r2SCAN meta-GGA run on NRh2Zr4 [Fd-3m, #227] finished: spin polarization P of the electric current (P < 0 for minority spin) = 0.00 %, lowest Drude plasma frequency in any crystal direction = 1.95 eV, largest principal value of the plasma frequency tensor = 1.95 eV, electron mean free path–resistivity product λρ_0 = 22.4 10⁻¹⁶ Ω m², ρλ along the best axis = 22.4 10⁻¹⁶ Ω m², ρλ figure of merit along the least favorable axis = 22.4 10⁻¹⁶ Ω m²
r2SCAN meta-GGA run on (101) Ba3O5Ti surface [I4/mcm, #140] finished: γ_surf = 0.69 J/m²
r2SCAN meta-GGA run on Hf2Si2W [P4/mbm, #127] finished: modulus of elasticity in shear = 126 GPa, Young's modulus E = 310 GPa
BSE on r2SCAN run on O6Sc3Y [P2_1/m, #11] finished: O K-edge XLD = 1.30 Mb, E_CBM − E_peak for the first O K-edge XANES peak (BSE) = -2.7 eV
r2SCAN's bands fitted to HSE06's (with spin-orbit coupling) run on LGSe [I-42d, #122] finished: E_g used (HSE06+SOC) = 3.14 eV
G0W0 with the Wannier-Mott model (from r2SCAN) run on Ga2GeMgN4 [Pmn2_1, #31] finished: G0W0-BSE energy of the first direct exciton = 3.91 eV
anisotropic Eliashberg theory in PBEsol, with spin-orbit coupling run on Pb2La4Cl3 [P-3m1] finished: superconducting transition temperature from anisotropic Eliashberg theory including spin-orbit coupling = 0.3 K
r2SCAN meta-GGA run on Al3Hf2Zn [R-3m, #166] finished: E_form = -0.50 eV/atom
Boltzmann equation in r2SCAN+U run on F11Li4OV3 [P1, #1] (remark: without scattering by spins) finished: κ_L,max/κ_L,min at room temperature from the r²SCAN+U phonon BTE = 1.33, minimum over directions of the lattice thermal conductivity κ_l at room temperature from Boltzmann transport using r2SCAN with a Hubbard U correction = 1.78 W/mK, κ_l,avg at room temperature from r²SCAN+U = 2.11 W/mK
r2SCAN meta-GGA run on CrB-type GaPr finished: D_calc = 6.48 g cm⁻³, energy relative to competing phases = -19 meV/atom, total DOS at the Fermi energy = 0.81 per eV per atom
r2SCAN meta-GGA run on (0001) B4GdZr surface [P6/mmm, #191] finished: E_vac − E_F = 3.23 eV
Boltzmann equation in PBEsol run on Fe2TiO5 [Cmcm], temperature: 300, grain: 50 (remark: without scattering by spins) finished: average lattice thermal conductivity at room temperature from the Boltzmann transport equation (PBEsol) = 6.26 W/mK, smallest principal value of the PBEsol BTE lattice thermal conductivity tensor at room temperature = 5.59 W/mK, lattice thermal conductivity anisotropy κ_max/κ_min at room temperature (PBEsol, BTE) = 1.27, average lattice thermal conductivity for a grain size of 50 nm at room temperature (BTE, PBEsol) = 3.43 W/mK
r2SCAN+rVV10 run on CaTl2Bi [P4/mmm] finished: modulus of elasticity in shear = 15 GPa, Young's modulus E = 41 GPa
HSE06 hybrid DFT run on magnesium antimonate [P-31m, #162], temperature: 300 finished: highest principal lattice thermal conductivity at room temperature from the Peierls–Boltzmann equation with the HSE06 hybrid functional = 14.25 W/mK, average isotopically pure lattice thermal conductivity at room temperature (BTE, HSE06) = 11.83 W/mK, four-phonon scattering fraction for heat-carrying phonons at room temperature (BTE, HSE06) = 5.4 %, mean free path above which phonons carry half of the heat at room temperature (Boltzmann transport, HSE06) = 39.6 nm, aa component of the lattice thermal conductivity tensor at room temperature (phonon Boltzmann equation, DFT-HSE06) = 14.25 W/mK, phononic thermal conductivity κ_ph parallel to the crystallographic b axis at room temperature from the BTE at the HSE06 level = 14.25 W/mK
r2SCAN meta-GGA run on N6Ta3Y [P2_1/m, #11] finished: cell volume per atom = 11.3 Å3/atom
r2SCAN+rVV10 run on Ba2BiSn2 [Immm, #71] finished: E_form = -0.75 eV/atom
r2SCAN meta-GGA run on (221) Hg4Na3Rb surface [Pmma, #51] finished: γ_surf = 0.31 J/m²
r2SCAN+D4, for the best-conducting or the mean polarisation run on Ag3Al4 [R-3m, #166] finished: lowest plasmon energy for the electric field along the most conductive direction or averaged over directions = 11.39 eV
r2SCAN meta-GGA run on Rh4Zn3Sb [I4/mmm], (116) surface finished: E_vac − E_F = 4.58 eV
r2SCAN+rVV10, averaged at 300 K run on Li2ZnSiTe4 [I-4] finished: ⟨m_h*⟩ = 0.61 m_0
r2SCAN meta-GGA run on LaYO2(O2) [Cm] finished: hydrostatic charge constant (d_h) = 0.83 pC/N, maximum shear-mode piezoelectric charge coefficient = 5.9 pC/N, max. thickness-shear k² = 0.9 %
r2SCAN meta-GGA run on AlAsMgSe [R3m, #160] finished: cell volume per atom = 24.5 Å3/atom
r2SCAN meta-GGA run on (0001) B4GdTa surface [P6/mmm, #191] finished: γ_surf = 2.33 J/m²
r2SCAN meta-GGA run on Ca2NiSi [P-3m1, #164], spin polarisation off finished: D_calc = 2.96 g cm⁻³, cohesive energy = 3.82 eV/atom, total DOS at the Fermi energy = 0.423 per eV per atom
r2SCAN+rVV10 run on HfSbSc [P4/nmm, #129], wavelength: 775, thickness: 10 finished: b* = 2, CIELAB chroma C*_ab = 3, solar absorption efficiency of a flat surface = 50 %, T_vis (daylight, 10 nm thick film) = 34 %, spectral bandwidth of optical hyperbolicity = 0.00 eV, reflectance contrast between polarisations at 775 nm = 3 points
r2SCAN+U run on CuFeO3 [R-3, #148] finished: modulus of elasticity in shear = 91 GPa, Young's modulus E = 239 GPa
r2SCAN+rVV10, without spin-orbit coupling, over all directions run on AlInS3 [P6_1, #169] finished: conduction-band effective mass = 0.77 m_0
r2SCAN meta-GGA run on (001) Ca2Na2O10Ta3 surface [I4/mmm, #139] finished: E_vac − E_F = 2.14 eV
r2SCAN, intrinsic part, bands filled at 300 K run on gamma-Nb4N3 [I4/mmm] finished: r2SCAN spin Hall conductivity with spin polarization parallel to the spin current = 69 ħ/e S/cm, spin Hall conductivity (r2SCAN) = -113 ħ/e S/cm
r2SCANh run on Sc2GeTe4 [R-3m] (remark: without LO-TO splitting) finished: ω_max(Γ) = 251 cm⁻¹
the Boltzmann equation for a metal (r2SCAN, scaled by Ziman's formula, with PBEsol's spin-orbit correction) run on HfNb2P [Cmcm, #63] finished: ρ_ph(77 K) from Ziman's formula (r2SCAN, with any SOC correction) = 2.87 uOhm cm
HSE06 hybrid DFT run on Cd2Se3Zn [Imm2, #44] finished: total magnetic moment per atom = 0.00 μB/atom